First-principles data

Q: What does r²SCAN give for orthorhombic GaYN2 (Pna21, orthorhombic)?
A: The computed Kane energy at the minimum direct band gap is 0.00 eV.

Q: What does r²SCAN give for tetragonal MgBa2Ge2O7 (P-421m, tetragonal) (gap: HSE06, wavelength: 589, thickness: 500)?
A: The computed Kane energy at the minimum direct band gap is 0.27 eV.

Q: What does r²SCAN give for trigonal Al4C2SeS (P3m1, trigonal)?
A: The computed Kane energy at the minimum direct band gap is 0.27 eV.

Q: What does r²SCAN give for SiSe2 (Fdd2) (gap: HSE06, wavelength: 589, thickness: 500)?
A: The computed Kane energy at the minimum direct band gap is 0.00 eV.

Q: What does r²SCAN give for monoclinic Cd3Te2S (Cc, monoclinic)?
A: The computed Kane energy at the minimum direct band gap is 3.31 eV.

Q: What does r2SCAN+rVV10 give for wurtzite MgS (P63mc)?
A: The computed Kane energy at the minimum direct band gap is 3.95 eV.

Q: What does r2SCAN+rVV10 give for orthorhombic AlCa3As3 (Pnma, orthorhombic)?
A: The computed Kane energy at the minimum direct band gap is 0.00 eV.

Q: What does r²SCAN give for monoclinic CdCu2SiTe2S2 (C2, monoclinic) (gap: HSE06, wavelength: 589, thickness: 500)?
A: The computed Kane energy at the minimum direct band gap is 1.57 eV.

Task: estimate the r2SCAN+U result for ScV2O6 (Cm).
Answer: computed Kane energy at the minimum direct band gap 0.03 eV, computed absorption onset offset E_onset − Eg 0.05 eV, Δn(589 nm) 0.278 and 589 nm refractive index 2.30

Q: What does r²SCAN give for willemite (zinc silicate)?
A: The computed Kane energy at the minimum direct band gap is 0.00 eV.

Task: estimate the r²SCAN result for Cu2MgGeTe4 (I-42m).
Answer: computed Kane energy at the minimum direct band gap 4.86 eV

Q: What does r²SCAN give for tetragonal BeHg3S4 (I-42m, tetragonal)?
A: The computed Kane energy at the minimum direct band gap is 4.77 eV.

Task: estimate the r²SCAN result for tetragonal BeCu2GeS4 (I-4, tetragonal) (gap: HSE06, wavelength: 589, thickness: 500).
Answer: computed Kane energy at the minimum direct band gap 1.16 eV

Task: estimate the r2SCAN+U result for monoclinic FeCuPr2O6 (P21/c, monoclinic) (gap: HSE06, wavelength: 589, thickness: 30) (remark: 4f levels left out).
Answer: computed Kane energy at the minimum direct band gap 1.04 eV

Task: estimate the r2SCAN+rVV10 result for orthorhombic In2BaSb4 (Pnma, orthorhombic).
Answer: computed Kane energy at the minimum direct band gap 0.05 eV

Q: What does r2SCAN+U give for cubic Ti4Fe3CaO12 (Im-3, cubic)?
A: The computed Kane energy at the minimum direct band gap is 0.00 eV, the computed absorption onset offset E_onset − Eg is 0.38 eV, the Δn(589 nm) is 0.000 and the 589 nm refractive index is 2.91.

Q: What does r²SCAN give for HgCd3Se4 (P-43m)?
A: The computed Kane energy at the minimum direct band gap is 9.59 eV.

Task: estimate the r2SCAN+rVV10 result for orthorhombic potassium pentafluorotellurate (KTeF5) (Pbcm, orthorhombic).
Answer: computed Kane energy at the minimum direct band gap 0.07 eV and computed absorption onset offset E_onset − Eg 0.36 eV

Q: What does r2SCAN+rVV10 give for orthorhombic Ti3GeO8 (Cmmm, orthorhombic) (gap: HSE06, wavelength: 589, thickness: 500)?
A: The computed Kane energy at the minimum direct band gap is 0.00 eV.

Task: estimate the r2SCAN+rVV10 result for BaMg2Sb2 (P-3m1).
Answer: computed Kane energy at the minimum direct band gap 1.31 eV

Q: What does r²SCAN give for rhombohedral PbTiB2O6 (R-3, rhombohedral)?
A: The computed Kane energy at the minimum direct band gap is 0.00 eV.

Q: What does r²SCAN give for Li3YS3 (R-3) (gap: G0W0, wavelength: 193, thickness: 500)?
A: The computed Kane energy at the minimum direct band gap is 0.03 eV.

Task: estimate the r2SCAN+rVV10 result for tetragonal In2AsP (P-4m2, tetragonal).
Answer: computed Kane energy at the minimum direct band gap 13.89 eV

Task: estimate the r²SCAN result for Nd3NSe3 (Pnma) (remark: 4f levels left out).
Answer: computed Kane energy at the minimum direct band gap 0.00 eV

Task: estimate the r²SCAN result for orthorhombic PbCa3S4 (Pmmm, orthorhombic) (gap: HSE06, wavelength: 589, thickness: 500).
Answer: computed Kane energy at the minimum direct band gap 4.93 eV

Q: What does r2SCAN+rVV10 give for cubic CdMg3Se4 (P-43m, cubic)?
A: The computed Kane energy at the minimum direct band gap is 11.21 eV.

Task: estimate the r²SCAN result for monoclinic SnAg2SeS2 (Cc, monoclinic) (gap: HSE06, wavelength: 589, thickness: 500).
Answer: computed Kane energy at the minimum direct band gap 1.41 eV